Simulation summary

MS-B86bl predicts that a neutral Al vacancy (next to 6 Al and 8 Sc) in Sc4IrAl3 (space group Pmmm) (32-atom cell, from the pure elements) (remark: doubtful: it includes the strain energy of another functional's geometry) has a defect formation enthalpy ΔHf of 1.59 eV.
HSE06 hybrid DFT predicts that a neutral native Pt interstitial in Sr2PtH4 (space group #139) (35-atom supercell, elemental reference states) (remark: doubtful: it includes the strain energy of another functional's geometry) has a defect formation enthalpy ΔHf of -0.57 eV.
HSE06 hybrid DFT predicts that a neutral Li interstitial in Cd2HfSnO6 (space group R3) (30-atom cell, from the pure elements) (remark: doubtful: it includes the strain energy of another functional's geometry) has a defect formation enthalpy ΔHf of 0.95 eV.
DFT (PBEsol) predicts that a neutral W-on-Mo antisite defect (next to 4 Mo and 4 W) in NbW2Mo3 (space group #65) (36-atom supercell, elemental reference states) has a defect formation enthalpy ΔHf of -0.05 eV.
r2SCAN+SOC predicts that a neutral H interstitial in HfPdSi (space group Pnma) (24-atom cell, from the pure elements) has a defect formation enthalpy ΔHf of 0.32 eV.
r2SCAN meta-GGA predicts that a neutral B-on-As antisite defect in AlB2PAs2 (space group #44) (30-atom supercell, elemental reference states) has a defect formation enthalpy ΔHf of 2.89 eV.
PET-MAD-S 1.6 (machine-learned potential) gives a neutral Nb vacancy defect (site 4 of 4) in Nb2MoAlC2 (space group #156) (48-atom supercell, elemental reference states) a defect formation enthalpy ΔHf of 4.90 eV.
HSE06 hybrid DFT gives a neutral Mg vacancy defect (site 2 of 3) in Ba2Mg4In3Ga (space group #115) (30-atom supercell, elemental reference states) (remark: doubtful: it includes the strain energy of another functional's geometry) a defect formation enthalpy ΔHf of 1.09 eV.
DFT (PBEsol) predicts that a neutral Ga-on-Li antisite (site 2 of 2) in Li2InGaTe4 (space group I-4) (40-atom cell, from the pure elements) has a defect formation enthalpy ΔHf of 2.40 eV.
SevenNet-0 (machine-learned potential) gives a neutral Ag vacancy defect in ZrAg3S4 (space group #215) (32-atom supercell, elemental reference states) a defect formation enthalpy ΔHf of 1.33 eV.
PET-OMat-S+D3(BJ) (machine-learned potential) gives a neutral Se-on-S antisite defect (next to 6 Cd) in Cd2SnS2Se (space group #156) (24-atom supercell, elemental reference states) a defect formation enthalpy ΔHf of 0.25 eV.
r2SCAN+D3(BJ)-ATM gives a neutral Bi-on-Sn antisite defect (site 1 of 2) in Pd12Sn3Bi (space group #123) (32-atom supercell, elemental reference states) a defect formation enthalpy ΔHf of 1.23 eV.
DFT (PBEsol) gives a neutral Sr-on-Pt antisite defect (site 1 of 3) in Sr2Pt4Zn3In (space group #115) (30-atom supercell, elemental reference states) a defect formation enthalpy ΔHf of 2.16 eV.
DFT-LDA predicts that a neutral interstitial Cu atom in Ga3PAsSb (space group #1) (24-atom supercell, elemental reference states) (remark: doubtful: it includes the strain energy of another functional's geometry) has a defect formation enthalpy ΔHf of 1.53 eV.
r2SCAN meta-GGA gives a neutral Cu vacancy defect in Ta3Cu (space group #223) (supercell of 32 atoms, under tantalum-rich conditions) a defect formation enthalpy ΔHf of 3.50 eV.
r2SCAN meta-GGA predicts that a neutral O vacancy defect in Fischer's salt (K3CoN6O12) (44-atom supercell, elemental reference states) has a defect formation enthalpy ΔHf of 2.13 eV.